* CrB-type scandium monosilicide, (111) top surface, current along [1-10], single crystal with fully diffuse surfaces: r2SCAN + a Boltzmann size-effect model (remark: not checked against measurements; its bulk resistivity comes from a calculation that missed its lab check) ρ(295 K) of a square wire, w = h = 5 nm 119 μΩ cm, ρ(295 K) of a square wire, w = h = 10 nm 74.1 μΩ cm, ρ(295 K) of a square wire, w = h = 20 nm 52.0 μΩ cm
* TiNi2Cu [Pmmn], averaged over orientations, single crystal with fully diffuse surfaces, with the a axis shorter than b: RPBE + a Boltzmann size-effect model (remark: not checked against measurements; its bulk resistivity comes from a calculation that missed its lab check) ρ(295 K) of a square wire, w = h = 5 nm 47.1 μΩ cm, ρ(295 K) of a square wire, w = h = 10 nm 32.5 μΩ cm, ρ(295 K) of a square wire, w = h = 20 nm 25.1 μΩ cm, ρ(295 K) of a square wire, w = h = 50 nm 20.8 μΩ cm
* CrB-type NbB [Cmcm], (011) top surface, current along [100], single crystal with fully diffuse surfaces: r2SCAN + a Boltzmann size-effect model (remark: not checked against measurements; its bulk resistivity comes from a calculation that missed its lab check) ρ(295 K) of a square wire, w = h = 5 nm 61.0 μΩ cm, ρ(295 K) of a square wire, w = h = 10 nm 36.6 μΩ cm, ρ(295 K) of a square wire, w = h = 20 nm 24.2 μΩ cm
* ScGe2 [Cmcm], (111) top surface, current along [10-1], single crystal with fully diffuse surfaces: r2SCAN + a Boltzmann size-effect model (remark: not checked against measurements; its bulk resistivity comes from a calculation that missed its lab check) ρ(295 K) of a square wire, w = h = 5 nm 32.0 μΩ cm, ρ(295 K) of a square wire, w = h = 10 nm 24.2 μΩ cm, ρ(295 K) of a square wire, w = h = 20 nm 20.2 μΩ cm
* L12 Ir3Zr, averaged over orientations, single crystal with fully diffuse surfaces: PBEsol + a Boltzmann size-effect model (remark: not checked against measurements; its bulk resistivity comes from a calculation that missed its lab check) ρ(295 K) of a square wire, w = h = 5 nm 26.1 μΩ cm, ρ(295 K) of a square wire, w = h = 10 nm 18.0 μΩ cm, ρ(295 K) of a square wire, w = h = 20 nm 13.9 μΩ cm, ρ(295 K) of a square wire, w = h = 50 nm 11.4 μΩ cm
* B19 IrMo, (110) top surface, current along [001], single crystal with fully diffuse surfaces: r2SCAN + a Boltzmann size-effect model (remark: not checked against measurements; its bulk resistivity comes from a calculation that missed its lab check; the phonons aren't converged) ρ(295 K) of a square wire, w = h = 5 nm 28.9 μΩ cm, ρ(295 K) of a square wire, w = h = 10 nm 19.7 μΩ cm, ρ(295 K) of a square wire, w = h = 20 nm 15.2 μΩ cm
* Cu5Ca [P6/mmm], (10-10) top surface, current along [0001], single crystal with fully diffuse surfaces: r2SCAN + a Boltzmann size-effect model (remark: not checked against measurements; its bulk resistivity comes from a calculation that missed its lab check) ρ(295 K) of a square wire, w = h = 5 nm 14.2 μΩ cm, ρ(295 K) of a square wire, w = h = 10 nm 8.82 μΩ cm, ρ(295 K) of a square wire, w = h = 20 nm 6.19 μΩ cm
* Cu2Mg [Fd-3m], (001) top surface, current in that plane and perpendicular to [110], single crystal with fully diffuse surfaces: r2SCAN + a Boltzmann size-effect model (remark: not checked against measurements; its bulk resistivity comes from a calculation that missed its lab check) ρ(295 K) of a square wire, w = h = 5 nm 16.1 μΩ cm, ρ(295 K) of a square wire, w = h = 10 nm 10.6 μΩ cm, ρ(295 K) of a square wire, w = h = 20 nm 7.71 μΩ cm
* AlTiAu2 [Fm-3m], (110) top surface, current along [1-10], single crystal with fully diffuse surfaces: RPBE + a Boltzmann size-effect model (remark: not checked against measurements; its bulk resistivity comes from a calculation that missed its lab check; the lattice has imaginary phonons at 295 K in one or more functionals) ρ(295 K) of a square wire, w = h = 5 nm 77.4 μΩ cm, ρ(295 K) of a square wire, w = h = 10 nm 63.4 μΩ cm, ρ(295 K) of a square wire, w = h = 20 nm 57.1 μΩ cm
* Pd2Ta [Immm], averaged over orientations, single crystal with fully diffuse surfaces: PBEsol + a Boltzmann size-effect model (remark: not checked against measurements; its bulk resistivity comes from a calculation that missed its lab check) ρ(295 K) of a square wire, w = h = 5 nm 41.5 μΩ cm, ρ(295 K) of a square wire, w = h = 10 nm 28.8 μΩ cm, ρ(295 K) of a square wire, w = h = 20 nm 22.3 μΩ cm, ρ(295 K) of a square wire, w = h = 50 nm 18.4 μΩ cm
* AlScCu2 [Fm-3m], averaged over orientations, single crystal with fully diffuse surfaces: PBEsol + a Boltzmann size-effect model (remark: not checked against measurements; its bulk resistivity comes from a calculation that missed its lab check) ρ(295 K) of a square wire, w = h = 5 nm 38.9 μΩ cm, ρ(295 K) of a square wire, w = h = 10 nm 26.1 μΩ cm, ρ(295 K) of a square wire, w = h = 20 nm 19.7 μΩ cm, ρ(295 K) of a square wire, w = h = 50 nm 15.9 μΩ cm
* FeSi-type AlPt, (111) top surface, current in that plane and perpendicular to [10-1], single crystal with fully diffuse surfaces: r2SCAN + a Boltzmann size-effect model (remark: not checked against measurements; its bulk resistivity comes from a calculation that missed its lab check; leaves out conduction by topological surface states) ρ(295 K) of a square wire, w = h = 5 nm 92.8 μΩ cm, ρ(295 K) of a square wire, w = h = 10 nm 58.2 μΩ cm, ρ(295 K) of a square wire, w = h = 20 nm 40.3 μΩ cm